Simulation summary

Compound, Case, Functional, "Ga–As distance for the bond formed in the reaction, in the product [angstrom]", "C–Al distance for the bond formed in the reaction, in the product [angstrom]"
bare AlAs(110), "reaction Ga(CH3)3(g) → Ga(CH3)2* + CH3* (dissociative adsorption; Ga(CH3)2 goes to the As atom and CH3 to the Al atom) at two bonded surface atoms (bare Al and bare As), 1.36 nm² cell", r²SCAN+rVV10, 2.42, 1.96